Calculated properties

With vdW-DF2, we obtain for triethylgallium adsorbed on clean Al(111) (coverage 0.91 per nm², reacted: split into GaC4H10 (on Al) and C2H5 (on Al), 1 Ga-C bond opened) (remark: the same calculation in r2SCAN+rVV10 missed its lab check; other products may be lower) a reaction energy for chemisorption from the gas, with reaction at the surface (negative = exothermic) of -0.87 eV. With RPBE-D3//r²SCAN+rVV10, we obtain for SiHCl3 adsorbed on hydroxylated wurtzite ZnO(0001), with 5.6 bridging OH per nm² (coverage 0.92 per nm², reacted: split into SiHCl2 (on O) and Cl (on Zn), 1 Si-Cl bond opened) (remark: not checked against measurements; the slab has an unscreened polarization field; other products may be lower) a reaction energy for chemisorption from the gas, with reaction at the surface (negative = exothermic) of -3.11 eV. With rev-vdW-DF2, we obtain for Pt(MeCp)Me3 on bare Ta(110) (coverage 0.81 per nm², reacted: split into PtC8H13 (on Ta) and CH3 (on Ta), 4 Pt-C bonds opened) (remark: the same calculation in r2SCAN+rVV10 missed its lab check; other products may be lower) a reaction energy for chemisorption from the gas, with reaction at the surface (negative = exothermic) of -5.02 eV. With ωB97M-V//r²SCAN+rVV10, we obtain for SiHMe3 adsorbed on bare hexagonal La2O3(0001) (coverage 0.83 per nm², reacted: split into SiC3H9 (on O) and H (on La), 1 Si-H bond opened) (remark: not checked against measurements; other products may be lower) a reaction energy for chemisorption from the gas, with reaction at the surface (negative = exothermic) of -0.85 eV. Calculations on WCl₅ adsorbed on a freestanding MoS₂ monolayer with one S vacancy per 16 top-layer S sites (coverage 0.72 per nm², reacted: split into WCl4 (unbound) and Cl (on Mo), 1 W-Cl bond opened) with rev-vdW-DF2//r²SCAN+rVV10 (remark: not checked against measurements; other products may be lower) yield a reaction energy for chemisorption from the gas, with reaction at the surface (negative = exothermic) of -0.40 eV. With RPBE-D3//r²SCAN+rVV10, we obtain for SiH3(NiPr2) adsorbed on bare Cu2O(111) (coverage 0.81 per nm², reacted: split into SiC6H16N (on Cu and O) and H (on Cu), 1 Si-H bond opened) (remark: not checked against measurements; other products may be lower) a reaction energy for chemisorption from the gas, with reaction at the surface (negative = exothermic) of -2.55 eV. Calculations on (CH3)3SiCl adsorbed on bare Re(0001) (coverage 0.95 per nm², reacted: split into SiC3H9 (on Re) and Cl (on Re), 1 Si-Cl bond opened) with r²SCAN+rVV10 (remark: this method missed its lab check; other products may be lower) yield a reaction energy for chemisorption from the gas, with reaction at the surface (negative = exothermic) of -2.17 eV. With RPBE-D3//r²SCAN+rVV10, we obtain for GaMe3 adsorbed on bare monoclinic WO3(001) (coverage 0.92 per nm², reacted: split into GaC2H6 (on O) and CH3 (on O), 1 Ga-C bond opened) (remark: not checked against measurements; electrons probably enter the slab's conduction band, so it's sensitive to the cell and method; other products may be lower) a reaction energy for chemisorption from the gas, with reaction at the surface (negative = exothermic) of -1.34 eV. Calculations on HBr adsorbed on bare rutile GeO2(110) (coverage 0.93 per nm², reacted: split into Br (on Ge) and H (on O), 1 Br-H bond opened) with r²SCAN+rVV10 (remark: not checked against measurements; depends on the slab's thickness) yield a reaction energy for chemisorption from the gas, with reaction at the surface (negative = exothermic) of -1.92 eV. Calculations on acetylacetone (enol) adsorbed on bare monoclinic ZrO2(001) (coverage 0.93 per nm², reacted: split into C5H7O2 (on Zr) and H (on O), 1 O-H bond opened) with HSE06-D3//r²SCAN+rVV10 (remark: the surface is metastable, as it has a lower form; other products may be lower) yield a reaction energy for chemisorption from the gas, with reaction at the surface (negative = exothermic) of -4.03 eV. Calculations on Ti(NMe2)4 adsorbed on hydroxylated β-Ga2O3(010), with 5.8 terminal OH and 5.8 bridging OH per nm² (coverage 0.73 per nm², reacted: TiC8H25N4 (with H from the surface, on O)) with r²SCAN+rVV10 (remark: not checked against measurements; other products may be lower) yield a reaction energy for chemisorption from the gas, with reaction at the surface (negative = exothermic) of -1.65 eV. With r²SCAN+rVV10, we obtain for O₃ adsorbed on β-Si₃N₄(0001) bearing 6.0 Si–H bonds and 6.0 NH groups per nm² (coverage 0.67 per nm², reacted: split into OH (with H from the surface, on Si), O (on Si) and O (on N), 2 O-O bonds opened) (remark: not checked against measurements; other products may be lower) a reaction energy for chemisorption from the gas, with reaction at the surface (negative = exothermic) of -4.46 eV.